First-principles data

D019 yttrium trialuminide (P6_3/mmc), (0001)-plane biaxial strain: -1.2% | r2SCAN (remark: doubtful) | energy difference ΔE with respect to the unstrained lattice 3.046 meV atom⁻¹
SnSSe (P2/m), [001] axis strained uniaxially by +1% | MACE-MPA-0+D3(BJ) (machine-learned potential) | energy difference ΔE with respect to the unstrained lattice 0.739 meV atom⁻¹ | uniaxial stress (tension positive) 0.987 GPa
PbSe (lead(II) selenide), two-dimensional (2D) nanosheet, in-plane uniaxial ε = +0.5%, ⊥ shortest lattice translation | PET-OMat-S (machine-learned potential) | energy difference ΔE with respect to the unstrained lattice 0.108 meV atom⁻¹ | uniaxial membrane stress (negative in compression) 0.147 N/m
zinc-blende ZnSe (F-43m), -2.25% biaxial strain in (110), no Poisson relaxation | PET-OMAD-S (machine-learned potential) | energy difference ΔE with respect to the unstrained lattice 10.87 meV atom⁻¹ | mean biaxial stress (tension positive) -3.627 GPa
NiGa2O4 (nickel gallate) (R3m), +2.25% [0001] uniaxial strain, lateral dimensions fixed | PET-OMat-S (machine-learned potential) | energy difference ΔE with respect to the unstrained lattice 4.676 meV atom⁻¹ | uniaxial stress (tension positive) 6.179 GPa
Ga7N2P5 (R3m), +1.5% biaxial strain in the (0001) plane, other dimensions held | GFN1-xTB (tight binding) | energy difference ΔE with respect to the unstrained lattice 4.794 meV atom⁻¹ | mean biaxial stress (tension positive) 2.470 GPa
In2Ga2SSe3 (P3m1), [11-20] axis strained uniaxially by -3% | r2SCAN+D4 (remark: doubtful: it includes the strain energy of another functional's geometry) | energy difference ΔE with respect to the unstrained lattice 5.398 meV atom⁻¹
CoAl3 (P4/mmm), (001)-plane biaxial strain: +2.4% | LDA (remark: doubtful) | energy difference ΔE with respect to the unstrained lattice 10.70 meV atom⁻¹
MnB2 (manganese diboride) (P6/mmm), (11-20)-plane biaxial strain: -2.4% | MACE-MPA-0 (machine-learned potential) (remark: not the ground state) | energy difference ΔE with respect to the unstrained lattice 13.12 meV atom⁻¹ | mean biaxial stress (tension positive) -12.82 GPa
Sc2InN3 (C2/m), [001], [010] shear strain component = +3% | PBEsol | energy difference ΔE with respect to the unstrained lattice 4.917 meV atom⁻¹ | σ_shear 4.505 GPa
spinel ZnCr2S4 (Fd-3m), -1% uniaxial strain along [001] | PET-OMat-S (machine-learned potential) | energy difference ΔE with respect to the unstrained lattice 0.407 meV atom⁻¹ | uniaxial stress (tension positive) -0.739 GPa
In2GaSb3 (Imm2), [010] axis strained uniaxially by -0.8% | PBEsol | energy difference ΔE with respect to the unstrained lattice 0.483 meV atom⁻¹ | uniaxial stress (tension positive) -0.482 GPa